Computed values

According to r²SCAN+rVV10, the band of the rock of CH3 bonded to Al (mixed with the motion of the slab's own bonds; antisymmetric Al-O stretch of O bonded to two Al and C; the lower in wavenumber of 2 such; 6 modes per cell) at the reacting site after the step O-SiMe3* + [AlMe2(OiPr)]2 → O-Al2Me3(OiPr)2* + SiMe4 (earlier: SiMe3(NMe2) binds at O-H and loses NMe2 as HNMe2) on α-cristobalite SiO2(101) slab bearing 4.9 single silanols (≡Si-OH) per square nanometer of surface (1.6 nm² cell) (remark: such values missed their lab check in r2SCAN+rVV10; the product may have lower forms; less sure, as it couples to atoms that were held) has a harmonic wavenumber of the lowest mode in the band of 600 cm⁻¹, an upper end of the band's harmonic frequency range of 666 cm⁻¹, a harmonic IR band position for out-of-plane polarization of 612 cm⁻¹ and a band position (harmonic, electric vector parallel to the surface) of 656 cm⁻¹.